Relaxed structures from a DFT study of Fe on In's site at the coherent twin boundary on (111) in InP (F-43m); a rotation twin

They can include metastable forms, forms that only their symmetry keeps from distorting, and reference structures, such as a clean host or a free molecule. Many lattices were held, and may come from another functional. Learned potentials proposed many of the starting structures, and made any amorphous part.

A periodic cell with the fault and a point defect at one site (1 Fe, 119 In and 120 P atoms, net moment 5 μB), relaxed in r2SCAN:
240
Lattice="12.6145 -7.283 0 0 14.566 0 0 0 34.3467" pbc="T T T"
P 0 0.001 2.362
P 6.308 -3.64 2.564
P 10.515 -3.647 2.561
P 4.198 0.003 2.561
P 8.41 0.001 2.564
P 2.101 3.636 2.562
P 6.309 3.644 2.564
P 10.518 3.647 2.561
P 0.001 7.282 2.564
P 4.206 7.284 2.564
P 8.418 7.287 2.56
P 2.098 10.929 2.56
In 8.411 -4.854 3.42
In 2.07 -1.195 3.375
In 6.303 -1.211 3.416
In 10.514 -1.217 3.416
In 0.001 2.39 3.377
In 4.206 2.429 3.42
In 8.414 2.433 3.416
In 2.103 6.066 3.416
In 6.314 6.072 3.416
In 10.546 6.089 3.376
In 0.001 9.711 3.42
In 4.203 9.715 3.416
P 8.409 -4.854 5.994
P 2.088 -1.206 5.96
P 6.304 -1.21 5.991
P 10.509 -1.217 5.991
P -0.001 2.413 5.961
P 4.203 2.429 5.994
P 8.412 2.429 5.991
P 2.103 6.066 5.991
P 6.308 6.073 5.99
P 10.525 6.077 5.96
P -0.001 9.71 5.994
P 4.201 9.711 5.99
In 10.514 -6.071 6.848
In 4.192 -2.421 6.836
In 2.098 1.212 6.848
In -0.001 4.843 6.837
In 8.42 4.863 6.836
In -0.001 12.142 6.848
In 8.405 -2.427 6.855
In 6.307 1.218 6.854
In 10.513 1.212 6.854
In 4.207 4.856 6.854
In 2.1 8.495 6.854
In 6.306 8.501 6.854
P 8.405 -2.427 9.437
P 12.612 -2.434 9.424
P 2.099 1.213 9.432
P 6.305 1.215 9.436
P 10.51 1.212 9.436
P 4.203 4.856 9.437
P 8.412 4.858 9.423
P 12.612 4.856 9.431
P 2.099 8.495 9.436
P 6.304 8.498 9.436
P 10.51 8.496 9.432
P 4.197 12.141 9.423
In 12.612 -4.857 10.293
In 6.3 -1.214 10.289
In 10.511 -1.217 10.29
In 4.201 2.427 10.292
In 8.409 2.431 10.289
In 12.612 2.428 10.292
In 2.097 6.066 10.29
In 6.308 6.069 10.289
In 10.511 6.069 10.292
In 4.2 9.714 10.289
In 8.408 9.71 10.292
In 2.098 13.352 10.292
P 12.611 -4.856 12.869
P 6.303 -1.215 12.866
P 10.51 -1.215 12.867
P 4.201 2.427 12.868
P 8.407 2.428 12.866
P 12.611 2.428 12.868
P 2.098 6.068 12.867
P 6.306 6.068 12.866
P 10.509 6.068 12.868
P 4.202 9.712 12.866
P 8.407 9.71 12.868
P 2.099 13.351 12.868
In 10.509 -3.642 13.729
In 4.202 -0.001 13.729
In 8.406 -0.001 13.724
In 12.611 0 13.728
In 2.099 3.641 13.729
In 6.304 3.641 13.728
In 10.509 3.641 13.729
In 4.202 7.282 13.724
In 8.406 7.282 13.729
In 12.611 7.282 13.728
In 2.099 10.924 13.729
In 6.304 10.924 13.728
P 10.51 -3.643 16.306
P 4.202 -0.001 16.306
P 8.407 -0.001 16.302
P 12.612 -0.001 16.305
P 2.1 3.641 16.306
P 6.305 3.64 16.305
P 10.51 3.64 16.305
P 4.203 7.282 16.302
P 8.407 7.282 16.305
P 12.612 7.282 16.305
P 2.1 10.923 16.305
P 6.305 10.923 16.305
In 8.407 -2.428 17.166
In 12.612 -2.428 17.166
In 2.1 1.213 17.166
In 6.305 1.212 17.166
In 10.509 1.212 17.166
In 4.203 4.855 17.166
In 8.407 4.854 17.166
In 12.612 4.854 17.166
In 2.101 8.495 17.166
In 6.304 8.495 17.166
In 10.51 8.495 17.166
In 4.203 12.137 17.166
P 10.512 -6.07 19.743
P 4.204 -2.429 19.742
P 8.409 -2.428 19.744
P 2.102 1.213 19.743
P 6.307 1.212 19.743
P 10.511 1.212 19.743
P -0.001 4.854 19.743
P 4.204 4.855 19.744
P 8.409 4.854 19.742
P 2.103 8.496 19.743
P 6.306 8.495 19.744
P -0.001 12.137 19.743
In 6.306 -1.216 20.604
In 10.512 -1.215 20.605
In -0.001 2.427 20.603
In 4.204 2.427 20.602
In 8.409 2.427 20.604
In 2.101 6.068 20.605
In 6.307 6.067 20.605
In 10.511 6.068 20.603
In -0.001 9.71 20.602
In 4.204 9.71 20.604
In 8.409 9.709 20.602
In 2.102 13.351 20.603
P 8.413 -4.857 23.179
P 2.105 -1.215 23.179
P 6.308 -1.216 23.181
P 10.516 -1.215 23.181
P 0.002 2.427 23.18
P 4.205 2.426 23.178
P 8.41 2.428 23.181
P 2.102 6.069 23.181
P 6.31 6.067 23.181
P 10.513 6.068 23.179
P 0.002 9.711 23.178
P 4.207 9.711 23.181
In 6.312 -3.644 24.048
In 10.514 -3.643 24.046
In 0.002 -0.001 24.041
In 4.206 0 24.045
In 8.411 -0.001 24.04
In 2.104 3.64 24.046
In 6.305 3.639 24.048
In 10.514 3.641 24.045
In 0.002 7.286 24.048
In 4.206 7.282 24.04
In 8.412 7.282 24.046
In 2.103 10.924 24.045
P 6.32 -3.647 26.632
P 10.518 -3.641 26.629
P 0.003 0 26.624
P 4.208 -0.002 26.628
P 8.413 0 26.622
P 2.104 3.643 26.629
P 6.301 3.636 26.633
P 10.514 3.642 26.628
P 0.003 7.294 26.633
P 4.208 7.283 26.622
P 8.414 7.281 26.629
P 2.107 10.926 26.628
In 8.424 -4.861 27.499
In 2.104 -1.213 27.486
In 6.313 -1.216 27.481
In 10.516 -1.21 27.482
In 0.004 2.425 27.487
In 4.197 2.421 27.5
In 8.41 2.427 27.481
In 2.105 6.073 27.482
In 6.308 6.067 27.482
In 10.518 6.07 27.486
In 0.003 9.724 27.499
In 4.212 9.71 27.481
P 8.435 -4.867 30.08
P 2.105 -1.213 30.061
P 6.315 -1.217 30.056
P 10.517 -1.209 30.056
P 0.004 2.427 30.063
P 4.186 2.416 30.081
P 8.408 2.426 30.055
P 2.106 6.075 30.056
P 6.307 6.067 30.055
P 10.517 6.07 30.061
P 0.003 9.736 30.081
P 4.214 9.709 30.055
In 4.209 -2.427 30.91
In 8.418 -2.43 30.914
In 6.305 1.212 30.914
In 10.516 1.22 30.914
In 0.004 4.857 30.91
In 4.205 4.853 30.914
In 8.412 4.855 30.91
In 2.106 8.504 30.914
In 6.316 8.495 30.914
In 10.539 -6.082 30.96
In 2.082 1.2 30.961
In 0.004 12.167 30.961
P 4.205 -2.426 33.483
P 8.432 -2.441 33.489
P 6.284 1.206 33.488
P 10.518 1.24 33.488
P 4.187 4.841 33.488
P 0.004 4.854 33.483
P 8.414 4.857 33.483
P 2.101 8.523 33.488
P 6.334 8.489 33.488
P 10.673 -6.159 33.55
P 1.943 1.123 33.551
P 0.001 12.325 33.551
Fe 12.613 -7.279 34.334
In 10.536 -3.686 34.335
In 6.312 -3.641 34.337
In 4.154 0.005 34.334
In 8.411 0.003 34.338
In 2.084 3.595 34.335
In 6.307 3.641 34.337
In 10.544 3.685 34.334
In 0.002 7.287 34.336
In 4.207 7.285 34.338
In 8.463 7.288 34.334
In 2.074 10.969 34.334
